Simulation summary

| crystal | space group | case | method | remark | result |
|---|---|---|---|---|---|
| gaseous Ni(CO)3(PH3) | - | name: tricarbonyl(phosphine)nickel | ωB97M-V//ωB97X-D3(BJ) | not checked against measurements | AEA to a weakly bound anionic complex of fragments 0.17 eV; VDE of the anionic complex of weakly interacting fragments 1.09 eV |
| unsupported 6-cation-layer ZrO₂ (100) slab cleaved from the centrosymmetric orthorhombic Pbcn phase | - | indexed on a 5.0 × 5.6 × 5.2 Å cell, at +1.5% biaxial strain, bare | one-shot HSE06 on r2SCAN+rVV10 orbitals and geometries | not checked against measurements; the Pbcn crystal isn't quite a minimum; the k-mesh can miss a band edge | electron affinity from the bulk CBM, averaged over both surfaces 2.33 eV |
| Mn–In pair (neutral atoms, isolated) | - | lowest electronic state found | scalar-relativistic r2SCAN | - | highest occupied molecular orbital energy at a separation of 1.3 Å -4.38 eV; highest occupied molecular orbital energy at a separation of 1.4 Å -4.11 eV; highest occupied molecular orbital energy at a separation of 1.5 Å -4.22 eV; highest occupied molecular orbital energy at a separation of 1.6 Å -4.33 eV; highest occupied molecular orbital energy at a separation of 1.8 Å -4.31 eV; highest occupied molecular orbital energy at a separation of 2 Å -4.03 eV |
| La–Hf pair (neutral atoms, isolated) | - | lowest electronic state found | scalar-relativistic r2SCAN | - | energy spacing of the two most stable electronic configurations identified at an interatomic distance of 1.4 Å 0.44 eV; energy spacing of the two most stable electronic configurations identified at an interatomic distance of 1.5 Å 0.07 eV; energy spacing of the two most stable electronic configurations identified at an interatomic distance of 1.6 Å 0.29 eV; energy spacing of the two most stable electronic configurations identified at an interatomic distance of 1.8 Å 0.23 eV; energy spacing of the two most stable electronic configurations identified at an interatomic distance of 2 Å 0.14 eV; energy spacing of the two most stable electronic configurations identified at an interatomic distance of 2.2 Å 0.29 eV |
| gaseous GaH2(NHMe)⁻ | - | doublet, anion of: dihydrido(methylamido)gallium | ωB97X-D3(BJ) | the ion is at best metastable | Hirshfeld charge of the gallium atom -0.15 e; Hirshfeld charge q per single-atom H ligand on the central Ga -0.22 e; Hirshfeld charge on the methylamido ligand -0.42 e; Ga Hirshfeld spin population 0.77; Hirshfeld spin density on each terminal H of the central Ga atom 0.06; Hirshfeld spin population on the methylamido ligand 0.12 |
| gaseous GeH(OMe) | - | name: hydrido(methoxo)germanium | B2GP-PLYP-D3(BJ)//ωB97X-D3(BJ) | not checked against measurements | IE_v 9.25 eV; ionization energy (adiabatic) 8.68 eV; vertical electron affinity (VEA) 0.35 eV; EA (adiabatic) 0.56 eV; vertical detachment energy (VDE) of the anion 0.71 eV |
| bare TiN(100) slab | - | reaction [C5H9O2]* + MoCl5 → Cl* + [C5H9O2]MoCl4* at a full inhibitor layer of pivalic acid (bound by tBuCOOH → C5H9O2* + ½ H2; 3.9 per nm²), 1.78 nm² cell, gas at 10 Pa | transition-state theory on optB88-vdW//r2SCAN+rVV10 | not checked against measurements; each molecule is taken to wait as the bound ion; from a constrained structure, not a true saddle; the adsorbed precursor is ionized, so this holds only at about one per cell; the reference layer relaxed to a lower form; with estimated vibrations | base-10 logarithm of the unimolecular rate constant from the adsorbed state in s⁻¹ at 400 °C -18.3 |
| amorphous Ga2O3 | - | O atom (neighbours Ga at 1.81 Å (which has 3 O), Ga at 1.89 Å (4 O), Ga at 1.97 Å (6 O); 2.83 Å from the defect) at an O vacancy (charge 0; the missing O was bonded to 3 Ga; nearest metals Ga at 1.3 Å, Ga at 1.8 Å, Ga at 1.9 Å, Ga at 3.2 Å and Ga at 3.4 Å) | r2SCAN with a full core hole | such values missed their lab check; a learned potential made the glass; includes a lasting rearrangement of the glass | change in oxygen K-edge X-ray absorption onset energy from that of the same atom without the defect -0.22 eV; O K-edge XANES centroid shift (same atom, with defect minus without) 0.11 eV |
| rearranged configuration of the OH-covered amorphous Al₂O₃ surface after exchange of 3.6 OH groups per nm² for Br | - | 1.11 nm² cell | HSE06//r2SCAN+rVV10 | a rebuilt layer, which a real surface needn't reach; one patch of a glass that a learned potential made | vacuum potential energy step change from the unmodified surface, relative to the deep-slab potential 2.54 eV |
| low-density a-InGaZnO₄ model with ρ = 5.53 g·cm⁻³ | - | In atom (neighbours O at 2.07, 2.10, 2.11, 2.16, 2.20 and 2.48 Å; nearest metal Ga at 3.00 Å; 4.68 Å from the defect) at interstitial H (charge 0; as H on metal; nearest metals Zn at 1.8 Å, In at 2.4 Å, Zn at 2.5 Å, In at 2.9 Å and Ga at 3.2 Å) | HSE06 on r2SCAN geometries | a learned potential made the glass; this form is never the stable one in HSE06 | s-channel spin population in the atom's projector augmented-wave sphere 0.001 electrons; p-projected spin density integrated over the atomic PAW sphere 0.004 electrons; d-projected spin population within the atomic PAW sphere 0.002 electrons |
| HfO₂/SiO₂/Si(001) stack with Al doping in the dielectric | - | model's only Hf atom bonded to eight O in the amorphous HfO2 in a stack | PBEsol on HSE06 geometries | atoms' shifts narrowly missed their lab check; one small model of the interface; the frozen core made Hf's shifts 21% too large in test molecules | initial-state ΔE_B(Hf 4f) relative to the mean E_B inside amorphous HfO₂ 0.25 eV |
| AlH2(N(CH3)2) adsorbed on Al/Co-terminated CoAl(110) | - | - | r2SCAN+rVV10//rev-vdW-DF2 | the same calculation in rev-vdW-DF2 missed its lab check on binding energies; the slab's lower magnetic state isn't used | ΔG_ads (harmonic approximation, 200 °C, 10 Pa) -2.88 eV; ΔG_ads (harmonic approximation, 300 °C, 10 Pa) -2.64 eV; ΔG_ads (harmonic approximation, 400 °C, 10 Pa) -2.40 eV |
| amorphous multicomponent oxide with In, Ga and Zn cations in a mole ratio of 5:1:6 | - | In atom (bonded to 6 O; to 5 O without the defect; 2.59 Å from the defect) at an O vacancy (charge +2; the missing O was bonded to 2 In and 2 Zn; nearest metals Zn at 2.3 Å, In at 2.4 Å, Zn at 2.5 Å, In at 2.6 Å and Zn at 3.0 Å) | LAK on r2SCAN geometries | such values missed their lab check, which had only other elements; a learned potential made the glass; the sign means little, as η is near 1 | quadrupole coupling constant C_Q of ¹¹⁵In 247 MHz |
| a-Si₂N₂O | - | reaction Si-O + HBr → Si-Br + H-O of one molecule with one Si-O bond, at one 1.64 Å bond picked as typical, with the attacked Si bonded to 1 O and 3 N, and the leaving O to 2 Si at an angle of 126° to the bond | transition-state theory on r2SCAN+rVV10 | not checked against measurements; a learned potential made the glass; the highest of 2 saddles; rough, as the saddle's unstable mode wasn't resolved; no tunnelling or back reaction | log10 of the attempt frequency in s⁻¹ at 900 °C, including the zero-point energy factor 11.9 |
| the aqueous cleavage of the Ga-O bond of Ga(OH)2(H2O)-OZn(OH)(H2O)2 (a cluster model of an oxide of In, Ga, Zn or Sn, such as IGZO or ITO) by acid hydrolysis with H3O⁺ | - | 3 further explicit waters, etchant at 1 mol/L, hydrolysis | ωB97M-V/SMD//B3LYP-D4 | this method missed its lab check; includes the metal's uptake of water; the metal may hold too few waters; forms with a further bridge, which can be much lower, were left out | ΔG of the reactant complex vs. separated reactants (25 °C) -49.9 kJ mol⁻¹; Gibbs energy of the activated complex for gallium–oxygen bond rupture minus that of the isolated reactants at 25 °C 19.8 kJ mol⁻¹; relative free energy of the product complex (PC) at 25 °C, with the sum of the isolated reactants set to zero -30.5 kJ mol⁻¹ |
| Si–N bond cleavage by F⁻ in the silicon nitride cluster model Si(NH₂)₂F-NHSiH₃ in aqueous solution | - | 6 further explicit waters, etchant at 1 mol/L, an alternative to the lowest path found, associative path | PBE0-D3(BJ)/SMD//B3LYP-D4 | this method missed its lab check; ωB97M-V's Si-N barriers are far below those from measured etch rates | Δ‡G at 25 °C (greatest increase from the reactants or any preceding local minimum) 64.0 kJ mol⁻¹ |
| amorphous In-Ga oxide (In:Ga = 1:1) | - | In atom (bonded to 6 O; 3.46 Å from the defect) at an O vacancy holding one H (charge -1; as H on metal; the missing O was bonded to 3 In; nearest metals In at 1.6 Å, In at 2.1 Å, Ga at 3.1 Å, In at 3.5 Å and In at 3.6 Å) | LAK on r2SCAN geometries | such values missed their lab check, which had only other elements; a learned potential made the glass; it may ionize in a larger cell; metals trap two of the electrons, and in HSE06 such forms are almost never as stable as charge +1 | quadrupole coupling constant C_Q of ¹¹⁵In -353 MHz |
| pristine ruthenium (0001) substrate | - | Br atom (bonded to H, and to Ru of the surface) of intact adsorbed HBr, coverage 0.99 per nm² | r2SCAN ΔSCF on r2SCAN+rVV10 geometries | at best metastable, as a reacted form is lower | Br 3d5/2 BE (vs. E_F, one-point calibration to experiment) 70.64 eV |
| clean (110)-oriented GaSb surface | - | reaction N (adatom) + Sb (top layer) → N (top layer) + Sb (adatom) (an adatom's exchange into the top layer), 1.58 nm² cell | r2SCAN+rVV10 | other bonds change too | ZPE correction to E_a -0.01 eV; ZPE correction to the reaction energy 0.01 eV |
| amorphous HfO₂ with 6.7 F/nm² | - | reaction HfCl* + F* + HCl(g) → HfCl2* + HF(g) at a top Hf atom (originally bonded to 5 F and 1 O), 1.19 nm² cell | HSE06-D3(BJ)//r2SCAN+rVV10 | not checked against measurements; a state may be metastable; one patch of a glass that a learned potential made; the surface is metastable, as it has a lower form | reaction energy for uptake of the ligand 0.14 eV |
| model 2 of the a-SiO₂/a-InGaZnO₄ interface with a nearby O vacancy and added H | - | 3.4 Å into the amorphous InGaZnO4 from interface 2 | TASK | one site in one model; a metastable level in HSE06; the glass itself may hold the carrier; the passivant doesn't stay bonded at the defect; includes a wider rearrangement of the stack; its depth differs with its charge; the same calculation in HSE06 missed its lab check | +3/+2 CTL referenced to the VBM of amorphous InGaZnO₄ 1.64 eV |
| interstitial O in amorphous In-Zn oxide (In:Zn = 1:3) | - | - | r2SCAN | a learned potential made the glass; not checked against measurements, and a related check on crystals missed | standard deviation of the (0/-2) charge transition level over sites 0.15 eV; site-to-site spread (1σ) in the (0/-2) defect level position above E_v 0.17 eV |
| diamond cubic Si | Fd-3m | Al on Si's site next to Au on Si's site, net spin 1 μB at charge +1 and 2 μB at charge 0 | HSE06 | the spin is unsure; such values missed their lab check | structural relaxation energy of the q = +1 state from the atomic positions of the q = 0 state 0.06 eV; Huang–Rhys S of the final charge state +1 after a vertical transition at the geometry of charge state 0 4.4; effective phonon frequency ħΩ for charge state +1 in the +1/0 configuration coordinate diagram 15 meV; structural relaxation energy of the q = 0 state from the atomic positions of the q = +1 state 0.08 eV; Huang–Rhys S of the final charge state 0 after a vertical transition at the geometry of charge state +1 5.4; effective phonon frequency ħΩ for charge state 0 in the +1/0 configuration coordinate diagram 15 meV |
| aqueous cleavage of the Si-N bond of SiCl(OH)2-NHSiH3 (a cluster model of nitride with leftover Cl) by water (helped by H3PO4) | - | 3 further explicit waters, etchant at 1 mol/L, associative path | ωB97M-V/SMD//B3LYP-D4 | this method missed its lab check | relative free energy of the product complex (PC) at 25 °C, with the sum of the isolated reactants set to zero -23.1 kJ mol⁻¹ |
| H/In₂O₃(111) (bixbyite, 20.3 atoms nm⁻² adsorbed on the clean surface) | - | reaction 1/2 H2(g) → H(surface), 1.78 nm² cell | r2SCAN+rVV10 | not checked against measurements; a rebuilt layer, which a real surface needn't reach; electrons probably enter the slab's conduction band, so it's sensitive to the cell and method | integral reaction energy at this coverage, averaged from zero coverage -0.07 eV; mean reaction energy between 13.5 nm⁻² and this coverage 0.08 eV |
| unsaturated Si bond on an Si atom bonded to one Ge, one O and one Si near the interface of HfO₂/SiO₂ on Si₀.₇₅Ge₀.₂₅(001) with the in-plane lattice constant of Si | - | 0.6 Å into the Si0.75Ge0.25 from interface 1, the upper (001) face of Si0.75Ge0.25 against SiO2 | TASK | one site in one model; one charge is only metastable; the same calculation in HSE06 failed its lab check on Si and SiC | (0/-1) charge transition level above the VBM of Si₀.₇₅Ge₀.₂₅ 1.08 eV |
| gaseous Co(allyl)(CO)3 | - | name: (allyl)tricarbonylcobalt | ωB97X-D3(BJ) | - | Hirshfeld charge of the cobalt atom -0.02 e; net Hirshfeld charge on the allyl ligand 0.01 e; Hirshfeld charge on each CO ligand 0.00 e |
| amorphous multicomponent oxide with In, Ga and Zn cations in a mole ratio of 1:1:4 | - | O atom (bonded to 4 Zn; 3.11 Å from the defect) at an O vacancy holding one H (charge -1; as H on metal; the missing O was bonded to 1 Ga and 2 Zn; nearest metals Zn at 1.6 Å, Zn at 1.7 Å, Zn at 2.1 Å, Zn at 2.2 Å and Zn at 3.3 Å) | r2SCAN | not checked against measurements; a learned potential made the glass; it may ionize in a larger cell; metals trap two of the electrons, and in HSE06 such forms are almost never as stable as charge +1; includes a lasting rearrangement of the glass; without the cell's charged background, about 0.2 eV higher per unit of positive charge; with the core hole its sign may differ | ΔE_B(O 1s, initial state) with respect to the pristine-film O average 0.27 eV; ΔE_B(O 1s, initial state) with respect to the same site in the defect-free cell -0.14 eV |
| zinc selenide | F4̄3m | coherent (111) twin boundary, a rotation twin | HSE06 on r2SCAN geometries | not checked against measurements | fault energy per unit area 6.4 mJ/m² |
| reactant-complex minimum on the gas-phase potential energy surface for HfI₄ + cyclo[OSiH₂OSiH₂] → Hf(OSiH₂OSiH₂I)I₃ | - | singlet; second reactant: a molecular model of a siloxane ring of two Si; surface modeled: silica | ωB97X-D3(BJ) | - | Si–I separation for the bond created by the reaction 3.36 Å; Mayer bond order of the new Si–I bond made by the reaction 0.14 |
| Si at an Ta site in a-Ta₅₀C₂₅N₂₅ | - | mean over sites | PBEsol on r2SCAN geometries | not checked against measurements; a learned potential made the glass; some hops don't start from their lowest state; sites were chosen for an easy hop of the host's atom | E_m into a neighbouring V_Ta 0.13 eV |
| rhombohedral YOF | R-3m | interstitial Ru | r2SCAN with HSE06 band edges | a lower state may be missing; such peaks were too low in GaN | peak emission energy E_em for hole capture at charge +1 (if radiative) 2.47 eV |